H interstitial close to the Si(110)/SiO₂ interface, 2.2 Å into the Si from interface 1, bonded to 2 Si at charge +1, bonded to 1 Si at charge -1 by HSE (remark: one site in one model; a metastable level; this method missed its lab check; includes rebonding) → vertical level above valence band of Si (charge -1 to 0) 0.22 eV, relaxation energy after the vertical transition (charge -1 to 0) 0.40 eV, mass-weighted displacement ΔQ between the charge states (0/-1) 4.8 amu^½ Å
Si_2O≡Si• center near the interface in model 2 of HfO₂/SiO₂ on Si(001), 0.6 Å into the Si from interface 1, the upper (001) face of Si against SiO2 by HSE (remark: one site in one model; this method failed its lab check) → vertical level above valence band of Si (charge 0 to -1) 1.52 eV, relaxation energy after the vertical transition (charge 0 to -1) 0.43 eV, vertical level above valence band of Si (charge -1 to 0) 0.53 eV, relaxation energy after the vertical transition (charge -1 to 0) 0.56 eV, mass-weighted displacement ΔQ between the charge states (0/-1) 4.8 amu^½ Å
nitrogen vacancy (V_N) in the vicinity of the Si₃N₄/Si(001) interface, 0.2 Å into the amorphous Si3N4 from interface 2, at a site bonded to 3 Si by HSE (remark: one site in one model; a metastable level; this method missed its lab check) → vertical level above valence band of Si (charge +3 to +2) 0.34 eV, relaxation energy after the vertical transition (charge +3 to +2) 0.27 eV, vertical level above valence band of Si (charge +2 to +3) -0.25 eV, relaxation energy after the vertical transition (charge +2 to +3) 0.32 eV, mass-weighted displacement ΔQ between the charge states (+3/+2) 2.1 amu^½ Å
an N vacancy near the interface of Si4O5N2 on Si(001), 0.6 Å into the Si from interface 1, at a site bonded to 3 Si by HSE (remark: one site in one model; the carrier is trapped on other atoms nearby; this method missed its lab check) → vertical level above valence band of Si (charge +1 to 0) 0.34 eV, relaxation energy after the vertical transition (charge +1 to 0) 0.27 eV, mass-weighted displacement ΔQ between the charge states (+1/0) 2.4 amu^½ Å